r2SCAN+rVV10 predicts that fluorinated ZnO(10-10) (wurtzite, rearranged, with F) + 1.5 adsorbed HF per nm² (A = 1.34 nm² per surface cell) (remark: a rebuilt layer, which a real surface needn't reach) has a Q<sub>Bader</sub> (mean, before modification) of surface O that ends up bonded to 1 added H of -1.25 e, a post-modification mean Bader charge of surface O bound to 1 added H of -1.23 e, an initial mean bond distance to back-bonded Zn neighbors, intact bonds, for surface O that takes up 1 added H of 1.911 angstrom and a mean interatomic distance along intact O–Zn back bonds in the modified surface, for surface O binding 1 added H of 2.027 angstrom.
r2SCAN+rVV10 gives Cl/Al(100) with 18.9 Cl atoms nm⁻² adsorbed on the originally clean surface (A = 1.27 nm² per surface cell) (remark: a rebuilt layer, which a real surface needn't reach) a mean Bader charge of lifted surface Al bonded to 3 Cl from the added atoms, before modification of 0.00 e, an avg. d(Al–Al) of intact backbonds before modification (lifted surface Al bound to 3 added Cl) of 2.820 angstrom and an Al–Al distance following modification, averaged over the intact back bonds of a lifted surface Al carrying 3 added Cl of 2.984 angstrom.